pair of neutral H and Te atoms in vacuum, lowest potential curve found, separated-atom asymptote set to zero / scalar-relativistic PBE0 (remark: not checked against measurements) / potential energy of interaction with the atoms 0.6 Å apart 73.24 eV / potential energy of interaction with the atoms 0.7 Å apart 44.84 eV / potential energy of interaction with the atoms 0.8 Å apart 27.30 eV / potential energy of interaction with the atoms 0.9 Å apart 15.98 eV / potential energy of interaction with the atoms 1 Å apart 8.621 eV / potential energy of interaction with the atoms 1.1 Å apart 3.879 eV
gaseous Mo(O)H, name: hydridooxomolybdenum / binary-encounter-Bethe (BEB) theory on Hartree-Fock orbitals with an ωB97M-V threshold (remark: not checked against measurements; Hartree-Fock's electronic state may differ from DFT's) / peak electron-impact TICS 6.56 Å² / position of the maximum in the electron ionisation cross-section 76 eV